Formula & Symmetry & System & Method & Remark & Result \\
\hline
monoclinic Al4GaIn3 & Pm & - & GGA-PBEsol & - & volume 20.1 Å³/atom \\
monoclinic CaH4Mg & P21/m & V_H⁰ (site 3 of 4), 24-site supercell, all Δμ = 0 relative to the elemental phases & GGA-PBE & - & defect formation energy 1.27 eV \\
triclinic CGe2Si2Sn & P1 & Ga_Sn (next to 2 C and 2 Ge), on 1 of 6 sublattice sites & r²SCAN & - & lattice constant a 3.704 Å; lattice constant b 7.538 Å; lattice constant c 8.538 Å; mean distance from the doped site to its 4 nearest neighbours 2.346 Å; change in volume per atom -1.575 % \\
LiCd3 & Pm-3m & - & GGA-PBE & - & shear modulus (Hill average) 12.98 GPa; Young's modulus (Hill average) 35.09 GPa; energy of mixing from Li and Cd in the Fm-3m structure -165.7 meV/atom; Poisson's ratio (Hill average) 0.352; longitudinal speed of sound in a polycrystal 2.871 km/s; transverse speed of sound in a polycrystal 1.374 km/s \\
tetragonal CrN2Zr(110) slab & P4/mmm & film 4.4 angstroms in thickness & GGA-PBEsol & - & work function 2.76 eV \\
orthorhombic O8TiZr3 & C222 & - & MACE-MPA-0 (machine-learned potential) & - & elastic Debye temperature 413.1 K \\
ZrSn2GeO8 & I-4 & - & GGA-PBE & - & volume 11.3 Å³/atom \\
orthorhombic Al2As5In3(100) slab & Imm2 & film 4.2 angstroms in thickness & LDA & - & electron affinity 3.97 eV \\
rocksalt SbY(001) slab & Fm-3m & film 15.3 angstroms in thickness & GGA-PBEsol & - & density of states within about 0.2 eV of the Fermi level 0.129 states/eV per atom \\
Zr2CN & R-3m & (10-10) surface, 4.7 Å film & SevenNet-0 (machine-learned potential) & - & surface energy 2.60 J/m2 \\
rhombohedral Ge7Sn & R3m & Ga_Sn, on 1 of 4 sublattice sites & GGA-PBE & - & density of states within about 0.4 eV of the Fermi level 0.096 states/eV per atom \\
rhombohedral As4Ga3In2P & R3m & - & PET-OMAD-S (machine-learned potential) & - & energy of formation -0.25 eV/atom \\
BAlAsSb & R3m & (11-20) surface, 3.9 Å film & GGA-PBEsol & - & ionization energy 5.36 eV \\
tetragonal Cu2Ge2Sr & I4/mmm & - & GGA-PBEsol & - & volume 18.1 Å³/atom \\
rocksalt NSc & - & V_Sc⁰, N-rich limit, 32-atom supercell & GGA-PBEsol & doubtful: it includes the strain energy of another functional's geometry & defect formation energy 5.48 eV \\
beta-brass (CuZn) & - & (110)-oriented surface, film 6.2 angstroms in thickness & GGA-PBEsol & - & mean distance to the nearest neighbour 2.502 Å; distance between the film's outermost nuclei 4.299 Å; shortest distance between two atoms 2.478 Å \\